First-principles data

According to r²SCAN, Cd5SSe3Te (space group R3m, No. 160) (at 4 gigapascals) has a volume of 27.4 Å^3/atom. At the MS0 level, MgCuZn2Se4 (space group I-42m) (remark: doubtful: it includes the strain energy of another functional's geometry) shows a ΔH_f of -0.65 eV atom⁻¹. According to r²SCAN, Rb5AuI4 (space group I4/mmm) (+1% biaxial strain in the (001) plane) has a unit-cell parameter a of 5.239 angstrom, a unit-cell parameter c of 36.52 angstrom, a ρ_calc of 3.750 g/cm³, an average nearest-neighbor distance of 3.623 angstrom, a min. I–1NN distance of 3.620 angstrom and a largest I–ligand distance in the first coordination shell of 3.723 angstrom. According to r²SCAN, AlCOSc (space group P63mc, No. 186) (under uniaxial strain of -0.8% in the [1-100] direction) (remark: without LO-TO splitting) has a highest-frequency Γ mode without LO–TO splitting of 836 1/cm. At the PET-MAD-S 1.6 (machine-learned potential) level, CsLiHgTe2 (space group I-4m2) (remark: without LO-TO splitting) shows a highest-frequency Γ mode without LO–TO splitting of 256 1/cm. According to GGA-PBEsol, AgZn4 (space group C2/m, No. 12) has an intrinsic resistivity at 300 K of 6.4 μΩ cm. According to LDA, AuInMg2 (space group Cmmm, No. 65) has a volume of 18.9 Å^3/atom. According to PET-MAD-S 1.6 (machine-learned potential), Cl3Fr2I2Na3 (space group Cm, No. 8) has a Voigt–Reuss–Hill shear modulus of 5.33 GPa, a Young's modulus (Voigt–Reuss–Hill average) of 14.29 GPa, a highest zone-center phonon frequency of the computed cell of 211.5 1/cm, a mixing energy relative to Fr2Na3I5 and Fr2Na3Cl5 in the C2/m structure of 14.50 meV atom⁻¹, a VRH Poisson's ratio of 0.340 and a longitudinal sound speed in the polycrystalline material of 2.362 km s⁻¹. According to HSE12, HRbSn (space group P21/m, No. 11) (in the KSnH lattice) has a theoretical band gap of 1.22 eV. According to r²SCAN, Al2NP (space group Pmc21, No. 26) has a m_e* of 0.26 m_0. According to r²SCAN, Au3Bi2CsNa2 (space group R-3m, No. 166) (remark: doubtful: two programs disagree under PBEsol) has a unit-cell parameter c of 24.80 angstrom. According to GGA-PBEsol, C2GeMg3N6 (space group C2/m, No. 12) has a volume of 11.6 Å^3/atom. At the GGA-PBEsol level, F6In2MoNa (space group Fm-3m, No. 225) shows a ΔH_f of -2.06 eV atom⁻¹. At the HLE17 level, AlGePSr2 (space group P21/m, No. 11) (remark: doubtful) shows a hole eff. mass (directional harmonic avg.) of 0.257 m_0. At the HISS level, Hf2TaSe4Te2 (space group C2/m) shows a theoretical band gap of 0.00 eV. According to HSE, Sc2SiTe (space group R-3m, No. 166) (+2% biaxial strain parallel to (10-10)) has an electronic density of states near the Fermi level (within about 0.2 eV) of 0.116 states/eV per atom, an E_strain of 7.659 meV atom⁻¹ and an avg. in-plane stress (+ = tension) of 2.634 GPa. According to GGA-PBEsol, LaRbSSe (space group R3m, No. 160) (remark: without LO-TO splitting) has a highest-frequency Γ mode without LO–TO splitting of 215 1/cm. At the PET-OMAD-S (machine-learned potential) level, rock-salt SeSr shows a compression modulus of 40 GPa. Experimentally, it has a bulk modulus of 45 GPa. According to optB88-vdW, IrPTe (space group Pca21) has a hole eff. mass (directional harmonic avg.) of 0.489 m_0. According to HSE, AlN4Sc2Y (space group P4mm, No. 99) has a ρ_calc of 4.664 g/cm³, an average nearest-neighbor distance of 2.117 angstrom, a unit-cell parameter a of 3.215 angstrom, a unit-cell parameter c of 9.022 angstrom and a mean Y-site bond distance (CN = 6) of 2.306 angstrom. According to r2SCAN+D3(BJ), Cu4Ge2Zr3 (space group P-62m, No. 189) has a ΔH_f of -0.55 eV atom⁻¹. At the rev-vdW-DF2 level, Sb2TeZn (space group R3m, No. 160) (remark: doubtful: the gap is so narrow that the bands may be crossed or inverted) shows a theoretical E_g^dir of 0.376 eV. According to HSE06+D3(BJ), HfSSe (space group P63mc, No. 186) (remark: without LO-TO splitting) has a highest-frequency Γ mode without LO–TO splitting of 329 1/cm. According to r²SCAN, HfSnO4 (space group Pmmm) has a volume of 12.3 Å^3/atom.